Simulation summary

MgZr2Cu2 (space group P4/mbm); DFT-r2SCAN; worst-axis resistivity scaling figure of merit ρ0 × λ: 22.9 ×10⁻¹⁶ Ω m²
Sc2Ni3Al5 (space group Cmc21); DFT-r2SCAN; worst-axis resistivity scaling figure of merit ρ0 × λ: 57.2 ×10⁻¹⁶ Ω m²
Au12In3Sn (space group Pmm2); DFT-r2SCAN; worst-axis resistivity scaling figure of merit ρ0 × λ: 13.8 ×10⁻¹⁶ Ω m²
Ba4PtCu3 (space group Pmm2); DFT-r2SCAN; worst-axis resistivity scaling figure of merit ρ0 × λ: 39.5 ×10⁻¹⁶ Ω m²
Ca4PtGa (space group C2/c); DFT-r2SCAN; worst-axis resistivity scaling figure of merit ρ0 × λ: 32.7 ×10⁻¹⁶ Ω m²; current spin polarization: -1 %
La2FeAgC (space group P4/mmm); DFT-r2SCAN; worst-axis resistivity scaling figure of merit ρ0 × λ: 33.6 ×10⁻¹⁶ Ω m²
FePd5S (space group P4/mmm); DFT-r2SCAN; worst-axis resistivity scaling figure of merit ρ0 × λ: 38.3 ×10⁻¹⁶ Ω m²
Mg6AlBi (space group Amm2); DFT-r2SCAN; worst-axis resistivity scaling figure of merit ρ0 × λ: 16.3 ×10⁻¹⁶ Ω m²